DFT results

According to GGA-PBE, the lanthanum ruthenium arsenide LaRu2As2 (space group I4/mmm) has a ρλ along the c-axis of 8.711 10⁻¹⁶ Ω m². According to r2SCAN meta-GGA, Ti2SiGe (space group C2/m) (+1.8% shear strain between [001] and [010]) has a computed band gap Eg of 0.00 eV. At the r2SCAN meta-GGA level, MoNb3S5Se3 (space group Cm) (remark: doubtful: it includes the strain energy of another functional's geometry) shows an enthalpy of formation of -1.00 eV atom⁻¹. At the MACE-MPA-0 (machine-learned potential) level, the barium lead titanium oxide Ba2PbTiO6 (space group P4/mmm) shows an enthalpy of formation of -2.49 eV atom⁻¹. According to GGA-PBEsol, PdRu5Ge2Si (space group Amm2) (at 3 GPa) has an electronic DOS in a window of about ±0.2 eV centered on the Fermi energy of 0.838 states/eV per atom. According to LAK, Y2GeSiO7 (space group Cm) has a computed direct gap Eg,dir of 4.967 eV. At the r2SCAN meta-GGA level, Pb2Sn2Se3S (space group I4/mmm) (at 0.5 GPa) shows a volume change of -0.916 %. According to PBE0, calcium titanium oxide (space group Pm-3m) (on the lattice of SrTiO3) has a computed band gap Eg of 4.04 eV. Experimentally, unstrained CaTiO3 (Pnma) has a band gap of 3.4 eV (ceramic, approximate). According to GGA-PBE, BiInGe2P4 (space group I-4) has a volume per atom of 24.4 Å³ per atom. According to r2SCAN meta-GGA, VCl3 (space group R-3) (+1% biaxial strain in the (0001) plane) (remark: not the ground state) has a largest local spin magnetic moment μ_spin of 1.762 μ_B. According to B3LYP, Al4PN3 (space group P-43m) (remark: doubtful: the step to a band edge, which was taken from another method's bands, may not hold here) has a computed band gap Eg of 1.16 eV. According to rSCAN, a sheet of W2Se3Te (remark: doubtful) has an electron affinity of 3.93 eV. According to MACE-MPA-0 (machine-learned potential), In3Ga2AlP6 (space group Cm) has a bulk modulus of 77 GPa. At the PET-OMat-S (machine-learned potential) level, the niobium thallium aluminum arsenide NbTlAlAs2 (space group P-4m2) shows a volume per atom of 25.6 Å³ per atom. According to GGA-PBEsol, the magnesium cadmium mercury telluride MgCd2HgTe4 (space group Pm) (-0.75% uniaxial strain along [010]) has a volume per atom of 34.0 Å³ per atom. At the rigid-ion Morse (force field) level, Ruddlesden-Popper Sr2SnO4 (space group I4/mmm) (+1.5% biaxial strain in the (001) plane) shows a strain-induced change in total energy of 4.574 meV per atom and a mean in-plane stress σ∥ (positive = tensile) of 3.141 GPa.